With HSE, we obtain for a C dangling bond (backed by three Si, a C adatom over a second-layer C) with added NH2 near the interface of SiO2 on the polar faces of 4H-SiC (depth 0.4 Å in a-SiO2 from interface 1, on Si-face 4H-SiC (0001)) (remark: one site in one model; the passivant also bonds to other atoms; the defect moves or rebonds away from this site) a spin-only total magnetic moment of the supercell, charge state +1 of 1 μB and a largest atomic Hirshfeld spin population, on C, charge state +1 of 0.65 μB.